{"formula": "a vacancy of Al paired with O in place of N at the 180° domain wall on (21-30) in wurtzite AlN", "case": "an IDB* with a kink every 2½ cells, whose step moves those kinks, charge -2, defect at (0.333, 0.667, 0) and (0.333, 0.667, -0.5) of the non-polar parent's cell, one defect per 82 Å² of wall", "xc": "r²SCAN+rVV10", "min. O bond length (most stable DW site) [Å]": 1.81, "Bader charge of O at its most stable site at the domain wall [e]": -1.76, "shortest O bond length in the preferred domain [Å]": 1.81, "Bader charge of O in its preferred domain [e]": -1.76}